HSE06 on r2SCAN geometries predicts that an H atom (neighbours In at 1.69 Å (which has 4 O); nearest O at 2.42 and 2.87 Å) at an O vacancy holding two H (charge 0; as two H on metals; the missing O was bonded to 1 In, 1 Ga and 1 Zn; nearest metals Zn at 2.6 Å, In at 2.6 Å, Ga at 2.7 Å, Zn at 2.9 Å and Zn at 3.2 Å) in amorphous InGaZnO4 of low density (5.53 g/cm³) (remark: such values missed their lab check, which had only other elements; a learned potential made the glass) has a C_Q (e²qQ/h) of ²H of 0.069 MHz and a ηQ of 0.08.